DFT results

Al2AgLiS4 (I-4, No. 82) by rSCAN → mean electron mass 0.29 electron masses
PtIr2(001) slab (Cmcm, No. 63), thickness t = 9.6 Å by HSE12s (remark: doubtful: it includes the strain energy of another functional's geometry) → surface energy 2.94 J/m²
WSe2 (P-6m2, No. 187), neutral vacant W site (Va_W) (site 3 of 3), supercell size: 36 atoms, chemical potential limit: Se-rich by DFT (PBEsol) (remark: doubtful: it includes the strain energy of another functional's geometry) → defect formation energy 3.26 eV
LuBiO3 (Pnma), (100) surface, 12.2 Å film by DFT (PBEsol) → electron affinity 3.20 eV
AlB2-type UB2(11-20) slab, thickness t = 10.7 Å by r2SCAN meta-GGA → mean distance to the nearest neighbour 2.034 Å, distance between the film's outermost nuclei 9.098 Å, shortest distance between two atoms 1.686 Å
InAgTi(100) slab (C2/m, No. 12), thickness t = 14.3 Å by WC → density of states within about 0.2 eV of the Fermi level 0.829 states/eV per atom, spin polarisation near the Fermi level -0.72 %, largest spin moment on one atom 0.734 μB
Ga2Na2O2SSe (Pm, No. 6) by DFT (PBEsol) → calculated widest gap near the Fermi level 2.294 eV, calculated gap between filled and empty levels 2.294 eV
Ca3PdIn3Ge2 (P31m), neutral Pd-on-Ge antisite, 27-atom cell by DFT (PBEsol) → density of states within about 0.4 eV of the Fermi level 0.363 states/eV per atom